Simulation summary

Li2InGaSeTe3 (P1), at 6 GPa; HSE; computed smallest direct gap: 1.344 eV
InGaSTe (P-3m1); HSEsol; computed smallest direct gap: 0.468 eV